Calculated properties

* diamond cubic Si [Fd-3m], Cd on Si's site, charge -1, spin 1/2, about Cs symmetry, nucleus: Si with 4 Si at 2.36 Å, 3.72 Å from the atom with the most spin, mean of 2 alike: PBEsol on HSE06 geometries (remark: sensitive to the k-mesh; the isotropic part lacks core polarization) isotropic hyperfine interaction with the ²⁹Si nucleus -18.2 MHz, silicon-29 dipolar hyperfine coupling constant (A∥ − A_iso)/2 -4.27 MHz
* quartz (silica) [P3₂21, #154], Hᵢ-Oᵢ, charge 0, spin 1/2, about C1 symmetry, nucleus: Si with 4 O at 1.60 to 1.61 Å, 2.9 Å from the atom with the most spin: DD-PBE0 on HSE06 geometries (remark: the isotropic part lacks core polarization) isotropic hyperfine interaction with the ²⁹Si nucleus 1.89 MHz, silicon-29 dipolar hyperfine coupling constant (A∥ − A_iso)/2 -0.57 MHz
* β-silicon nitride, Hᵢ defect, charge 0, spin 1/2, about C3h symmetry, nucleus: Si with 4 N at 1.73 to 1.74 Å, 3.06 Å from the atom with the most spin, mean of 6 alike: HSE06 (remark: this charge is never the stable one; the isotropic part lacks core polarization) isotropic hyperfine interaction with the ²⁹Si nucleus -0.23 MHz, silicon-29 dipolar hyperfine coupling constant (A∥ − A_iso)/2 -0.60 MHz
* 4H-SiC [P63mc], N on C's site next to a vacancy of C, 4H polytype, charge 0, spin 1/2, on the hexagonal site of C and the quasi-cubic site of C, about Cs symmetry, nucleus: Si with 3 C at 1.88 to 1.92 Å and 1 Si at 2.63 Å, with the most spin, mean of 2 alike: r2SCAN on HSE06 geometries (remark: the isotropic part lacks core polarization) isotropic hyperfine interaction with the ²⁹Si nucleus -235 MHz, silicon-29 dipolar hyperfine coupling constant (A∥ − A_iso)/2 -29.4 MHz